Q: What does DFT-HSE06 give for the point defect Ti_V in VCaNaO4 in #63 (1 of 4 replaced) (remark: doubtful: the run may have ended in a false, metastable or unconverged electronic or spin state)?
A: The calculated widest band gap in the vicinity of the Fermi level is 4.053 eV, the calculated energy gap between occupied and unoccupied states is 0.000 eV and the largest atomic spin magnetic moment is 0.354 μB.

Task: estimate the DFT-r2SCAN result for ZnAu4Sr2Si3 in #115.
Answer: lattice parameter along the a axis 4.421 Å and unit cell dimension c 10.28 Å

Task: estimate the DFT-HSE06 result for a neutral Al vacancy (6-fold site) in Rh2Al3 in P-3m1 (30-atom cell, Al-rich) (remark: doubtful: it includes the strain energy of another functional's geometry).
Answer: ΔE_f 3.29 eV

Task: estimate the MS-B86bl result for a two-dimensional (2D) nanosheet of Sb2STe2 in #6 (layer number N = 1).
Answer: calculated energy band gap 0.86 eV

Task: estimate the HISS result for a (100)-oriented film of Pd2PtCo3 (around 11 Å in thickness, indices relative to the ordered structure's axes, outermost Pd exchanged for Ir).
Answer: net magnetic moment μ 1.36 μB per atom

Q: What does MACE-MPA-0 (machine-learned potential) give for Sc2Rh6B in Fm-3m?
A: The formation energy from the elements is -0.78 eV per atom.

Task: estimate the r2SCAN+D3(BJ)-ATM result for the point defect Va_Si⁰ in GaCuSiSe4 in #82 (calculated in a cell of 35 atoms).
Answer: calculated widest band gap in the vicinity of the Fermi level 1.200 eV and calculated energy gap between occupied and unoccupied states 1.200 eV

Q: What does DFT (LDA) give for a (010) slab of In2Sc3Se6 in #12 (17.3 Å slab)?
A: The electronic DOS in a window of about ±0.2 eV centered on the Fermi energy is 0.330 states/eV per atom.

Q: What does WC give for Al12NiCu in #148?
A: The volume is 15.2 Å³/atom.

Q: What does DFT-PBEsol give for Al5NAs3Sb in #1?
A: The lattice parameter along the a axis is 3.877 Å, the cell parameter along the b axis is 5.401 Å and the unit cell dimension c is 10.40 Å.

Q: What does DFT-r2SCAN give for Pb3Sc4Ge5 in #8?
A: The isotropic aggregate V_P is 3.987 km/s, the isotropic aggregate V_S is 2.209 km/s and the Debye characteristic temperature from elastic data is 264.2 K.

Task: estimate the r2SCAN+rVV10 result for SnWS2Se2 in #8.
Answer: average layer-to-layer distance 6.169 Å

Q: What does DFT-r2SCAN give for a (0001) slab of Al3Cr in #194 (4.5 Å slab)?
A: The net magnetic moment μ is 0.89 μB per atom.

Task: estimate the PET-OMAD-S (machine-learned potential) result for a (001) slab of AlLaGe2 in #63 (4.7 Å slab).
Answer: surface formation energy 0.48 J/m²

Q: What does DFT-HSE06 give for the point defect Mg_Rh in L12 Rh3Ti (1 of 24 replaced)?
A: The electronic DOS in a window of about ±0.4 eV centered on the Fermi energy is 0.568 states/eV per atom.

Q: What does DFT (LDA) give for a (100) slab of NiRhMo2 in #139 (7.5 Å slab) (remark: doubtful: it includes the strain energy of another functional's geometry)?
A: The surface formation energy is 3.06 J/m².

Q: What does r2SCAN+SOC give for a (001) slab of AgYS2 in #113 (12.2 Å slab)?
A: The electron affinity is 3.37 eV.

Q: What does DFT-r2SCAN give for Ga6Y2La in #162?
A: The lattice parameter along the a axis is 7.307 Å and the unit cell dimension c is 4.258 Å.

Measurements on undoped Cu2ZnGeS4 (stannite, I-42m) find a band gap of 2.25 eV (300 K, direct).
Task: estimate the DFT-HSE06 result for the point defect Au_Ge in stannite-type CZGeS (1 of 4 replaced).
Answer: calculated widest band gap in the vicinity of the Fermi level 1.108 eV and calculated energy gap between occupied and unoccupied states 0.000 eV

Q: What does DFT-r2SCAN give for the (11-20) surface of SrAuP in P63/mmc (8.6 Å film)?
A: The VBM depth below vacuum is 3.63 eV.

Task: estimate the r2SCAN+SOC result for the point defect Mo_Cu in CuBa2O3 in #71 (1 of 5 replaced) (remark: doubtful: it includes the strain energy of another functional's geometry).
Answer: energy of substitution -1.85 eV

Q: What does sX-LDA give for a (010) slab of Zn2MgS3 in #44 (5.8 Å slab)?
A: The electron affinity is 3.67 eV.

Task: estimate the PET-MAD-S 1.6 (machine-learned potential) result for the point defect Na_In in CuAl2-type In2Ag (1 of 16 replaced).
Answer: energy of substitution -0.51 eV

Q: What does SOGGA give for the (100) surface of Pd2NiF8 in C2/m (13.4 Å film) (remark: not the ground state; doubtful: the run may have ended in a false, metastable or unconverged electronic or spin state)?
A: The net magnetic moment μ is 0.10 μB per atom.